4H-SiC(0001) contacted by NiBi$_{2}$
functional: r²SCAN
interface energy: 1.11 J/m²

Pbcn FeAl3Si2(001) on I4/mmm Sr2ZnN2(001)
functional: r2SCAN+rVV10
shortest distance across: 1.82 Å
interface dipole: 3.52 eV

4H-SiC(000$\bar{1}$) contacted by HfOs
functional: r²SCAN
interface energy: 2.33 J/m²

YPd$_{3}$(110) [Pm$\bar{3}$m]/HfO$_{2}$(110) [Pca2$_{1}$] interface
functional: r2SCAN+rVV10
shortest distance across: 2.20 Å
interface dipole: 0.35 eV

BeTe(110) contacted by ErPt$_{2}$
functional: r2SCAN with HSE06 band edges
remark: this method failed its lab check; 4f levels left out
electron barrier: 1.60 eV
hole barrier: 0.81 eV

Pbam PbZrO3(001), distorted by relaxation, on P-6m2 WN(10-12)
functional: r2SCAN+rVV10
remark: an idealized interface; this method failed its lab check
inverse interface capacitance with frozen ions: -0.4 m²/F
added equivalent oxide thickness with frozen ions: -0.1 Å

CdP$_{2}$(100) [Pna2$_{1}$]/Te(10$\bar{1}$0) [P3$_{1}$21] interface
functional: r2SCAN+rVV10
work of separation: 0.43 J/m²
shortest distance across: 2.99 Å
interface dipole: 0.02 eV

Im-3m Nb(110) on C2/c BeP2(11-1)
functional: r2SCAN+rVV10
remark: this method failed a lab check: work of separation
work of separation: 2.58 J/m²